InTa3 (space group Pm-3n, no. 223), neutral antisite In on the Ta sublattice, Ta-rich environment, 32 atoms per supercell; r²SCAN+SOC; defect formation enthalpy ΔHf -0.29 eV
CdAuCsSe2 (space group C2/m, no. 12), neutral antisite Au on the Cd sublattice, 30-atom supercell, referenced to the pure elements; HSE06 (remark: doubtful: it includes the strain energy of another functional's geometry); defect formation enthalpy ΔHf 2.42 eV
LaY3O6 (space group R3), neutral La vacancy, 70-atom cell, from the pure elements; r²SCAN+rVV10; defect formation enthalpy ΔHf 13.21 eV
TeSe2 (space group C2), neutral O interstitial, 24-atom cell, Te-rich; rVV10; defect formation enthalpy ΔHf -0.31 eV
Cu3Ag (space group P4/mmm, no. 123), neutral Cu monovacancy (next to 4 Ag and 8 Cu), Cu-rich environment, 32 atoms per supercell; HSE06 (remark: doubtful: it includes the strain energy of another functional's geometry); defect formation enthalpy ΔHf 0.76 eV
Sn2AlZr5 (space group C2/c, no. 15), neutral antisite Sn on the Zr sublattice (15-fold site), 32-atom supercell, referenced to the pure elements; PBEsol; defect formation enthalpy ΔHf 0.78 eV
Ta2Nb5 (space group I4/mmm), neutral Ta vacancy, 35-atom cell, Nb-rich; r2SCAN; defect formation enthalpy ΔHf 3.03 eV
ordered CdS0.25Se0.75 (space group Pm, no. 6), neutral antisite Se on the S sublattice (site 1 of 2), 32-atom supercell, referenced to the pure elements; r2SCAN; defect formation enthalpy ΔHf 0.11 eV
ZnRu4Ti5 (space group P4/mmm, no. 123), neutral antisite Zn on the Ti sublattice (site 3 of 3), 40-atom supercell, referenced to the pure elements; SevenNet-0 (machine-learned potential); defect formation enthalpy ΔHf 0.37 eV
MnFe6CoB4 (space group Cmm2), neutral Co-on-Fe antisite (next to 4 B, 1 Co, 7 Fe and 3 Mn), 36-atom cell, from the pure elements; PET-OMat-S (machine-learned potential); defect formation enthalpy ΔHf 0.07 eV
Ir3Nb2Mg (space group P4/mmm, no. 123), neutral antisite Ir on the Mg sublattice, 24-atom supercell, referenced to the pure elements; HSE06 (remark: doubtful: it includes the strain energy of another functional's geometry); defect formation enthalpy ΔHf 2.45 eV
In6GaTe4Se3 (space group Cm), neutral In vacancy (site 3 of 6), 42-atom cell, from the pure elements; optB88-vdW (remark: doubtful: it includes the strain energy of another functional's geometry); defect formation enthalpy ΔHf 0.17 eV
Al3In4P4As3 (space group P1, no. 1), neutral antisite P on the In sublattice (site 4 of 4), 28-atom supercell, referenced to the pure elements; LDA (remark: doubtful: it includes the strain energy of another functional's geometry); defect formation enthalpy ΔHf 2.22 eV
Al2Co8MoNb (space group P3m1, no. 156), neutral Al monovacancy (next to 3 Al, 12 Co and 1 Nb), 36-atom supercell, referenced to the pure elements; r²SCAN+rVV10 (remark: doubtful: it includes the strain energy of another functional's geometry); defect formation enthalpy ΔHf 2.84 eV
VWS3Se (space group Imm2, no. 44), neutral W monovacancy, 24-atom supercell, referenced to the pure elements; rVV10; defect formation enthalpy ΔHf 5.24 eV
BiSrNO5 (space group P1, no. 1), neutral O monovacancy (site 6 of 6), 32-atom supercell, referenced to the pure elements; WC (remark: doubtful: it includes the strain energy of another functional's geometry); defect formation enthalpy ΔHf 1.37 eV
NiPt4RuGe4 (space group Amm2, no. 38), neutral Pt monovacancy (site 2 of 2), 30-atom supercell, referenced to the pure elements; SevenNet-0 (machine-learned potential); defect formation enthalpy ΔHf 0.78 eV
InLaSr2Te4 (space group P2/m, no. 10), neutral antisite La on the Sr sublattice (site 1 of 2), 32-atom supercell, referenced to the pure elements; MACE-MPA-0+D3(BJ) (machine-learned potential); defect formation enthalpy ΔHf 0.10 eV
Sn3InLa3 (space group P-1, no. 2), neutral In monovacancy, 28-atom supercell, referenced to the pure elements; PET-OMat-S (machine-learned potential); defect formation enthalpy ΔHf 0.88 eV
In3RhMg2 (space group Pmma, no. 51), neutral interstitial H atom, 24-atom supercell, referenced to the pure elements; PBEsol; defect formation enthalpy ΔHf 0.94 eV
WSc2Ba3O9 (space group P-3m1, no. 164), neutral Ba monovacancy (site 1 of 2), 30-atom supercell, referenced to the pure elements; PBEsol; defect formation enthalpy ΔHf 8.88 eV
Co12Hf2Si7 (space group P-6, no. 174), neutral Hf monovacancy (18-fold site), 42-atom supercell, referenced to the pure elements; MACE-MPA-0+D3(BJ) (machine-learned potential); defect formation enthalpy ΔHf 4.83 eV
Al2TaTi5C4 (space group P-3m1, no. 164), neutral C monovacancy (next to 6 Ti), 48-atom supercell, referenced to the pure elements; AM05 (remark: doubtful: it includes the strain energy of another functional's geometry); defect formation enthalpy ΔHf 2.34 eV
WTiB2 (space group Amm2, no. 38), neutral Ti monovacancy, 28-atom supercell, referenced to the pure elements; SevenNet-0 (machine-learned potential); defect formation enthalpy ΔHf 3.77 eV
ZnHf4N2S (space group P-6m2, no. 187), neutral N monovacancy, 32-atom supercell, referenced to the pure elements; r2SCAN (remark: doubtful); defect formation enthalpy ΔHf 4.12 eV
IrCa2O4 (space group Cmmm, no. 65), neutral Ca monovacancy, 28-atom supercell, referenced to the pure elements; MS-B86bl (remark: doubtful: it includes the strain energy of another functional's geometry); defect formation enthalpy ΔHf 5.63 eV
Zn3Mg2S4Se (space group Cm, no. 8), neutral Mg monovacancy (next to 3 S and 1 Se), 30-atom supercell, referenced to the pure elements; r2SCAN; defect formation enthalpy ΔHf 5.98 eV
Cr2MnSe4 (space group P-1, no. 2), neutral Mn monovacancy, 28-atom supercell, referenced to the pure elements; MACE-MPA-0 (machine-learned potential) (remark: doubtful); defect formation enthalpy ΔHf 0.41 eV
Ru2CoNi2Al5 (space group P4/mmm), neutral Al-on-Ni antisite, 40-atom cell, from the pure elements; r2SCAN (remark: doubtful); defect formation enthalpy ΔHf 1.40 eV
Ni3RuSi8 (space group Fmmm, no. 69), neutral Ni monovacancy (site 2 of 2), 24-atom supercell, referenced to the pure elements; HSE06 (remark: doubtful: it includes the strain energy of another functional's geometry); defect formation enthalpy ΔHf 2.50 eV
Mo2CSi (space group P-6m2, no. 187), neutral Si monovacancy, 36-atom supercell, referenced to the pure elements; MACE-MPA-0 (machine-learned potential) (remark: doubtful: it relaxed to a cell whose proportions differ from the given one's by over 8%); defect formation enthalpy ΔHf 1.92 eV
GaZnMg (space group C2/m, no. 12), neutral interstitial Ar atom, 24-atom supercell, referenced to the pure elements; HSE06 (remark: doubtful: it includes the strain energy of another functional's geometry); defect formation enthalpy ΔHf 4.44 eV